Simulation summary

Calculations on TaGe in Cmcm (lattice parameters set to HfGe values) with DFT (LDA) (remark: doubtful) yield a mean Fermi velocity of 4.640 10⁵ m/s.

Calculations on TiHf2In in P4/mmm with DFT-r2SCAN yield a lowest optical phonon at the zone centre (negative if imaginary) of 80.10 cm⁻¹.

Calculations on Ir6SiGe in I-42m (under uniaxial strain of +2.25% in the [001] direction) with WC yield a computed band gap of 0.00 eV.

Calculations on rock-salt yttrium mononitride (under uniaxial strain of -3% in the [001] direction) with DFT-r2SCAN yield an energy relative to the unstrained cell of 14.06 meV/atom and a uniaxial stress, positive in tension of -10.78 GPa.

Calculations on PbSbO2F in P2_1/m with MS-PBEl (remark: doubtful: it includes the strain energy of another functional's geometry) yield a formation energy of -1.47 eV per atom.

With DFT-PBEsol, we obtain for Ag3RbTeSe in P3m1 a bulk modulus of 13 GPa.

Calculations on Pt2PdSb2 in R-3m (under uniaxial strain of -2% in the [1-100] direction) with DFT-r2SCAN yield a density of states within about 0.2 eV of the Fermi level of 0.354 states/eV per atom, an energy relative to the unstrained cell of 1.713 meV/atom and a uniaxial stress, positive in tension of -1.327 GPa.

With r²SCAN+rVV10, we obtain for NiTaTi2 in P4/mmm (lattice parameters set to Ti2MoNi values) a density of states within about 0.2 eV of the Fermi level of 1.085 states/eV per atom and a mean Fermi velocity of 3.552 10⁵ m/s.